First-principles data

Compound & Space group & Case & Method & Calculated energy of the lowest unoccupied state relative to the highest occupied state [eV] \\
\hline
Al7GeC4O4 & R3m & middle pair & TPSS & 0.000 \\